When La2S2HF in Pmma, no. 51 is calculated with PET-MAD-S 1.6+D3(BJ) (machine-learned potential), the volume is 18.6 Å³/atom.

When Ca4Ni4Al in C2/m, no. 12 (+1.5% isotropic strain within the (010) plane) is calculated with SevenNet-0 (machine-learned potential), the volume is 21.0 Å³/atom.